Simulation summary

Compound  Method  Remark  Electron injection barrier [eV]  Hole injection barrier [eV]
cubic Au(100) on a tetragonal SnO(001) substrate  r2SCAN+rVV10 with HSE06 band edges  this method failed a lab check: a barrier's change between two metals on one substrate  -0.233  0.475
cubic Rh(110) on an orthorhombic ZnSiN2(010) substrate  r2SCAN+rVV10 with HSE06 band edges  this method failed a lab check: a barrier's change between two metals on one substrate  2.63  2.25
film of TaGe2 on Ge(111)  r2SCAN with HSE06 band edges  -  0.667  -0.0144
film of IrO2 on InAlAs2(001)  r2SCAN with HSE06 band edges  this method failed a lab check: a barrier's change between two contacts on one III–V crystal; this method failed a lab check: a barrier's change between two nitrides or other such compounds on Si or Ge  0.965  0.395
P63/mcm Ta5N6(0001) on F-43m GaSb(111)A  r2SCAN+rVV10 with HSE06 band edges  this method failed a lab check: a barrier's change between two metals on one substrate  0.305  0.310
R-3m Bi(0001) on P63/mmc BN(0001)  r2SCAN+rVV10 with HSE06 band edges  this method failed a lab check: a barrier's change between two metals on one substrate  2.70  2.81
tetragonal Sn(101) on a triclinic HfZrO4(110) [baddeleyite (110)] substrate  r2SCAN+rVV10 with HSE06 band edges  this method failed a lab check: a barrier's change between two metals on one substrate  1.37  4.00
cubic Ta(111) on a tetragonal BaTe3(101) substrate, lattice match 2  r2SCAN+rVV10 with HSE06 band edges  this method failed a lab check: a barrier's change between two metals on one substrate  0.386  0.997